Simulation summary

Calculations on Pb on the Zr site in ZrTi2N3 [P-3m1] (substitution level 1/8) with PET-OMat-S (machine-learned potential) yield a substitution energy E_sub of 7.11 eV.

With GGA-PBEsol, we obtain for Mg on the Na site in Na4TcO5 [I4] (substitution level 1/12) (remark: doubtful: the cells may be in different spin or electronic states, so their differences needn't come from the stated change) a density of states within about 0.4 eV of the Fermi energy of 0.490 states/eV per atom.